First-principles data

Task: estimate the SevenNet-0 (machine-learned potential) result for LiCuF2 (P4/mmm, tetragonal) (remark: doubtful: it relaxed to a cell whose proportions differ from the given one's by over 8%).
Answer: bulk elastic modulus 73 GPa

Q: What does PET-OMat-S (machine-learned potential) give for Cs2AgGaCl6 (P4/mmm)?
A: The bulk elastic modulus is 19 GPa.

Q: What does PW91 give for Sn2PbSi (P-4m2, tetragonal)?
A: The bulk elastic modulus is 39 GPa.

Task: estimate the MACE-MPA-0+D3(BJ) (machine-learned potential) result for ZnTeO4 (F-43m, cubic).
Answer: bulk elastic modulus 53 GPa

Q: What does SevenNet-l3i5 (machine-learned potential) give for HfNbCrN3 (P3m1, trigonal)?
A: The bulk elastic modulus is 197 GPa.

Task: estimate the PET-OMat-S (machine-learned potential) result for HfWTi3C5 (R3m).
Answer: bulk elastic modulus 266 GPa

Q: What does EAM (force field) give for TaMoCo6 (P4/mmm, tetragonal)?
A: The bulk elastic modulus is 186 GPa.

Q: What does PET-OMAD-S (machine-learned potential) give for Sn2PbSeTe2 (P-3m1, trigonal)?
A: The bulk elastic modulus is 44 GPa.